Calculated properties

* LaF$_3$(0001) slab, reaction La(CO)2* + 3 F* → La vacancy + LaF3(CO)2(g) at a top La atom (originally bonded to 9 F), 1.33 nm² cell: HSE06-D3(BJ)//r2SCAN+rVV10 (remark: not checked against measurements; a state may be metastable) desorption energy (E$_{des}$) of the etch product 2.97 eV
* Si(111) with every top Si atom bearing a single H, etch step (*Si)3SiH + HF(g) + HF(g) → (*Si)3SiF + HF(g) + H2(g) (HF replacing H, with a second HF as the proton's relay), 1.15 nm² cell: ωB97M-V//r2SCAN+rVV10 with a CCSD(T) cluster correction (remark: r2SCAN+rVV10 missed its lab check on barriers) ΔE‡ relative to the adsorbed state 1.76 eV, saddle-point energy relative to the separated reactants 1.34 eV, E$_a$,rev (from the adsorbed products) 2.55 eV
* the gas-phase reaction Ir(thd)(cod) + NH3 → Ir(NH2)(cod) + Hthd, cod: 1,5-cyclooctadiene, thd: 2,2,6,6-tetramethyl-3,5-heptanedionato: r2SCAN-D4//PBE0-D3(BJ) (remark: not checked against measurements; a species has a lower, rearranged form) molar enthalpy of reaction, Δ_rH_m, at 298 K 177.8 kJ mol⁻¹
* homogeneous gas-phase protolytic reaction between Rh(CH$_2$CHCH$_2$)$_3$ and HCl producing Rh(CH$_2$CHCH$_2$)$_2$Cl and CH$_3$CHCH$_2$: ωB97X-D3(BJ) length of the newly formed Rh–Cl bond in the first product 2.34 Å, Mayer bond order (MBO) of the newly formed Rh–Cl bond in the first product 0.78, Hirshfeld charge of Rh in the first product 0.38 e, H-C distance (new bond, second product) 1.10 Å, Mayer bond order between the newly bonded H and C atoms in the second product 0.96
* pseudomorphic Ti overlayer on Fe(100): rev-vdW-DF2 (remark: the same calculation in r2SCAN+rVV10 missed its lab check on wetting; the program warned about an electronic state) ΔE per atom for adding monolayer 2 from unstrained bulk metal 0.02 eV, ΔE per atom for adding monolayer 3 from unstrained bulk metal 0.08 eV
* alpha-alumina (R$\bar{3}$c), F$_{O}$–Va$_{Al}$ center, charge -1, spin 1/2, about C1 symmetry, nucleus: O with 3 Al at 1.87 to 1.94 Å, with the most spin: HSE06 principal component of A(¹⁷O) with the smallest absolute value 70.0 MHz, intermediate-magnitude principal value of the ¹⁷O hyperfine tensor 70.4 MHz, principal component of A(¹⁷O) with the largest absolute value -300 MHz, core-polarization contribution to the ¹⁷O isotropic hyperfine coupling constant 103 MHz
* In-Ga-Zn oxide (amorphous, 1:3:2 metal atomic ratio), O atom (neighbours Ga at 1.86 Å (which has 4 O), Ga at 1.88 Å (3 O), Zn at 1.97 Å (4 O); 2.87 Å from the defect) at an O vacancy (charge +1; the missing O was bonded to 2 Ga and 1 Zn; nearest metals Ga at 1.7 Å, Zn at 2.9 Å, Ga at 3.0 Å, Ga at 3.1 Å and Ga at 3.3 Å): LAK on r2SCAN geometries (remark: a learned potential made the glass; this form is never the stable one in HSE06) s-channel spin population in the atom's projector augmented-wave sphere 0.009 electrons, p component of the local spin magnetization in the PAW sphere 0.058 electrons
* amorphous In-Ga-Zn oxide (In:Ga:Zn = 2:1:1), In atom (neighbours O at 2.16, 2.17, 2.20, 2.21, 2.28 and 2.29 Å; nearest metal Zn at 3.09 Å; 4.8 Å from the defect) at an O vacancy (charge +1; the missing O was bonded to 1 Ga and 2 Zn; nearest metals Ga at 1.8 Å, Zn at 2.0 Å, Zn at 2.8 Å, Zn at 3.0 Å and Zn at 3.3 Å): LAK on r2SCAN geometries (remark: not checked against measurements; a learned potential made the glass; the isotropic part lacks core polarization; this form is never the stable one in HSE06) isotropic part of the ¹¹⁵In hyperfine tensor 24.3 MHz, ¹¹⁵In hyperfine coupling tensor principal component (smallest in magnitude) 22.6 MHz, principal ¹¹⁵In hyperfine coupling constant of intermediate magnitude 23.0 MHz, A$_{max}$(¹¹⁵In) (hyperfine principal value of largest magnitude) 27.4 MHz
* the gas-phase dissociation ZrF2(OH) → ZrF(OH) + F: ωB97M-V//ωB97X-D3(BJ) (remark: not checked against measurements; a ground state's spin is unsure) 0 K bond dissociation energy 6.98 eV
* wurtzite GaN co-doped with Li (2.08% of cation sites) and Ti (4.17% of cation sites), stress-free, one quasi-random Ga45Ti2LiN48 cell: HSE06 (remark: this method missed its lab check) calculated energy gap (counting any defect levels) 2.89 eV
* amorphous SiO$_2$ with 4.1 OH/nm², reaction C4H12NSi* + NH3 → C4H14N2Si + H* at a full inhibitor layer of bis(dimethylamino)dimethylsilane (bound by SiMe2(NMe2)2 + H* → SiC4H12N* + C2H7N; 2.1 per nm²), 1.45 nm² cell: ωB97M-V//r2SCAN+rVV10 (remark: r2SCAN+rVV10 missed its lab check on layers' densities and losses; one patch of a glass that a learned potential made; the slab has a lower form) ΔE‡ (from the adsorbed state) 1.14 eV, ΔE‡ relative to the separated reactants 0.83 eV, energy change of reaction from isolated reactants to adsorbed products 0.27 eV, net reaction energy with reactants and products at infinite separation 1.30 eV, desorption energy of the gaseous by-product 1.03 eV
* isolated system of two neutral arsenic atoms, lowest electronic state found, the interaction energy over the bare nuclei's repulsion: scalar-relativistic r2SCAN (remark: not checked against measurements) screening function Φ(R = 0.25 Å) 0.176, screening function Φ(R = 0.3 Å) 0.137, screening function Φ(R = 0.35 Å) 0.106, screening function Φ(R = 0.4 Å) 0.0844, screening function Φ(R = 0.45 Å) 0.0681, screening function Φ(R = 0.5 Å) 0.0550